Computed values

Crystal	System	Method	Hirshfeld charge on the Ru in the first reactant [e]	Ge-H distance (reacting bond in the second reactant) [Å]	Ge-H Mayer bond order (reacting bond in the second reactant)	Hirshfeld charge on the Ge in the second reactant [e]
Ru(tmm)(CO)2 + GeH4 → RuH(GeH3)(tmm)(CO)2 (oxidative addition, gas phase)	tmm: trimethylenemethane	ωB97X-D3(BJ)	0.34	1.53	0.96	0.24